Calculated properties

DFT-LDA gives ordered Zn₀.₇₅Cd₀.₂₅S (P4̄3m) (remark: doubtful: it includes the strain energy of another functional's geometry) an energy of mixing from ZnS and CdS in the F-43m structure of 15.29 meV/atom.